Calculated properties

- La$_2$O$_5$Si [C2/c], (001) slab, top layer La, then O, from the bulk band edges: HSE06 electron affinity χ -0.54 eV
- ZnS [P3m1], (10-10) surface, ending in ZnS (out of Zn3S3) over Zn2S2, from the bulk band edges: HSE06 electron affinity χ 3.40 eV [expt.: ZnS (cubic, F-43m): electron affinity = 3.9 eV (298 K)]
- Se$_3$Sn$_2$ [Pnma], (100) slab, top layer Sn (out of SnSe), then Se (out of SnSe), Se, Sn (out of SnSe), Se (out of SnSe) and SnSe, from the bulk band edges: HSE06 electron affinity χ 4.17 eV
- Nb$_4$O$_5$ [P4$_2$/nmc], (100) slab, top layer NbO$_2$, then Nb$_2$O, from the bulk band edges: r²SCAN electron affinity χ 3.89 eV
- scheelite-type CaF$_4$Zn, (001) slab, top layer 2 F, then CaZn, from the bulk band edges: HSE06 electron affinity χ 2.50 eV
- tetragonal As$_2$O$_5$, (100) slab, top layer O, then O and As, from the bulk band edges: HSE06 electron affinity χ 7.23 eV
- Bi3NbO7 [C2221], (110) surface, ending in half a plane of O over Bi, Bi, half a plane of O and O, from the bulk band edges: HSE06 electron affinity χ 2.48 eV
- rhombohedral LaGaO3 [R-3c], (10-14) surface, ending in O over LaGaO, from the bulk band edges: r²SCAN electron affinity χ 2.29 eV
- Cu2InGaSe4 [I-42m], (001) surface, ending in half a plane of Cu over 2 Se, from the bulk band edges: r²SCAN electron affinity χ 4.61 eV
- Cl$_3$Nd$_3$O$_6$U [P6$_3$/m], (11$\bar{2}$0) slab, top layer Cl, then Cl, a half-occupied layer of Nd, 2 O and Nd, from the bulk band edges: r²SCAN (remark: 4f levels left out) electron affinity χ 4.41 eV
- CuCd2GaTe4 [I-42m], (001) surface, ending in half a plane of Cd over 2 Te, from the bulk band edges: r2SCAN+rVV10 electron affinity χ 3.95 eV
- α-quartz O$_2$Si [P3$_2$21], (10$\bar{1}$0) slab, top layer Si, then O, from the bulk band edges: HSE06 electron affinity χ 3.26 eV [expt.: O2Si (phase not stated): electron affinity = 0.9 eV]
- Ba$_3$CaO$_6$Ru [R$\bar{3}$c], (01$\bar{1}$2) slab, top layer O, then Ba, from the bulk band edges: HSE06 electron affinity χ 2.41 eV
- Ba$_2$Se$_4$Si [P2$_1$/m], (011) slab, top layer Ba, then 2 Se, from the bulk band edges: HSE06 electron affinity χ 1.76 eV
- CoO$_6$Y$_3$ [Cmc2$_1$], (010) slab, top layer 2 O, then O and 3 Y, from the bulk band edges: HSE06 electron affinity χ 3.89 eV
- S$_2$Sn [Fd$\bar{3}$m], (100) slab, top layer S2Sn, then S2Sn, from the bulk band edges: HSE06 electron affinity χ 5.04 eV [expt.: S2Sn (P-3m1): electron affinity = 4.16 eV (single crystal, 300 K, slight surface contamination, possible band bending, XPS and IPES)]
- HgMg$_2$S$_4$Zn [I$\bar{4}$2m], (110) slab, top layer HgZnS$_2$, then S, from the bulk band edges: HSE06 electron affinity χ 4.30 eV
- CdSe$_5$Zn$_4$ [I$\bar{4}$m2], (1110) slab, top layer CdSe5Zn4, then CdSe5Zn4, from the bulk band edges: HSE06 electron affinity χ 4.08 eV
- Bi$_2$Mg$_4$O$_9$ [P$\bar{3}$c1], (10$\bar{1}$0) slab, top layer O, then Mg$_2$O, O, O and Bi$_2$O, from the bulk band edges: HSE06 electron affinity χ 4.79 eV
- BaMgF4 [Cmc21], (110) surface, ending in F over Ba, from the bulk band edges: HSE06 electron affinity χ -0.79 eV
- lonsdaleite Si, (10$\bar{1}$0) slab, top layer Si, then Si, from the bulk band edges: HSE06 electron affinity χ 3.87 eV [expt.: Si (diamond, Fd-3m): electron affinity = 4.1 eV (300 K)]
- Cs$_3$NpO$_4$(OH)$_2$·3H$_2$O [C2/c], (11$\bar{1}$) slab, top layer H, then 2 Cs, CsO$_2$, O, OH, 2 H, O$_3$H, H, H and O$_2$H, from the bulk band edges: HSE06 electron affinity χ 2.01 eV
- MgSiSr [Pnma], (101) slab, top layer SrSi, then Sr, from the bulk band edges: r²SCAN electron affinity χ 2.22 eV
- KNH2 [P21/m], (001) surface, ending in 2 H over N, from the bulk band edges: HSE06 electron affinity χ 0.94 eV
- H$_{13}$LiMg$_4$Ru$_2$ [P6$_3$/mmc], (0001) slab, top layer MgH$_3$, then Ru, from the bulk band edges: r²SCAN electron affinity χ 2.13 eV
- Ge$_2$SeTe [Pmc2$_1$], (010) slab, top layer GeTe, then GeSe, from the bulk band edges: HSE06 electron affinity χ 4.25 eV
- AgBr$_2$Cs [Cmcm], (010) slab, top layer Br, then Cs, from the bulk band edges: r2SCAN+rVV10 electron affinity χ 2.38 eV
- Cr$_2$O$_{12}$S$_3$ [R$\bar{3}$], (10$\bar{1}$4) slab, top layer O, then CrO$_2$, from the bulk band edges: HSE06 electron affinity χ 3.72 eV
- Ba$_2$La$_2$NiO$_{12}$Te$_2$ [R$\bar{3}$], (01$\bar{1}$2) slab, top layer LaO, then O, from the bulk band edges: r2SCAN+U electron affinity χ 1.94 eV
- MgO$_6$Rh$_2$Sn [R3], (10$\bar{1}$1) slab, top layer a half-occupied layer of O, then Rh, O, O and Sn, from the bulk band edges: r²SCAN electron affinity χ 4.22 eV
- FeMg$_2$O$_6$Te [P1], (001) slab, top layer Fe, then 3 O, from the bulk band edges: HSE06 electron affinity χ 3.41 eV
- NaUP3O11 [P21/c], (100) surface, ending in 2 O over O, from the bulk band edges: r²SCAN electron affinity χ 4.64 eV